Simulation summary

We ran GFN1-xTB (tight binding) on Ga6P3SbAs2 (space group Cm) and found that its polycrystalline transverse sound velocity is 2.683 km s⁻¹ and its θD^el is 308.8 K.

When tetragonal LuScV₂O₈ (space group I4̄) is calculated with DFT (PBEsol), the polycrystalline transverse sound velocity is 3.096 km s⁻¹ and the θD^el is 469.8 K.

We ran SevenNet-l3i5 (machine-learned potential) on Mn3Fe5 (space group R32) (remark: doubtful: it relaxed to a cell whose proportions differ from the given one's by over 8%) and found that its polycrystalline transverse sound velocity is 3.131 km s⁻¹ and its θD^el is 461.4 K.

When monoclinic AuSb (space group P2₁/m) is calculated with DFT (PBEsol), the polycrystalline transverse sound velocity is 1.434 km s⁻¹ and the θD^el is 172.6 K.

When orthorhombic TaW₂Mo (space group Immm) is calculated with HSE06 hybrid DFT, the polycrystalline transverse sound velocity is 2.803 km s⁻¹ and the θD^el is 369.0 K.

We ran DFT-LDA on orthorhombic Lu₂SSe₂ (space group Immm) and found that its polycrystalline transverse sound velocity is 2.146 km s⁻¹ and its θD^el is 245.3 K.

When monoclinic MgNb₂O₆ (space group P2₁/c) is calculated with DFT (PBEsol), the polycrystalline transverse sound velocity is 3.605 km s⁻¹ and the θD^el is 523.2 K.

We ran HSE06 hybrid DFT on cubic Rh₄Sn₇Pb (space group P4̄3m) and found that its polycrystalline transverse sound velocity is 1.782 km s⁻¹ and its θD^el is 215.7 K.

We ran SevenNet-l3i5 (machine-learned potential) on MgZn3Te2SSe (space group Amm2) and found that its polycrystalline transverse sound velocity is 2.043 km s⁻¹ and its θD^el is 228.6 K.

We ran DFT (PBEsol) on orthorhombic Ga₂AlPN₂ (space group Imm2) and found that its polycrystalline transverse sound velocity is 3.998 km s⁻¹ and its θD^el is 553.5 K.

When orthorhombic ScYPtGa (space group Amm2) is calculated with HSE06 hybrid DFT, the polycrystalline transverse sound velocity is 2.091 km s⁻¹ and the θD^el is 252.4 K.

When monoclinic Cu₂B₂STeSe₂ (space group C2) is calculated with optPBE-vdW, the polycrystalline transverse sound velocity is 2.883 km s⁻¹ and the θD^el is 364.9 K.

When NaCu2PSe2S2 (space group Fmm2) is calculated with DFT (PBEsol), the polycrystalline transverse sound velocity is 1.988 km s⁻¹ and the θD^el is 245.9 K.

When cubic Co₃PtSi₈ (space group Pm3̄m) is calculated with PET-OMat-S (machine-learned potential), the polycrystalline transverse sound velocity is 3.030 km s⁻¹ and the θD^el is 424.3 K.

When monoclinic Cs₂Li₄LaAcAs₄ (space group C2/m) is calculated with DFT (PBEsol), the polycrystalline transverse sound velocity is 2.087 km s⁻¹ and the θD^el is 228.6 K.

When monoclinic Cu₂CdSiS₂Te₂ (space group C2) is calculated with DFT-LDA, the polycrystalline transverse sound velocity is 2.261 km s⁻¹ and the θD^el is 268.3 K.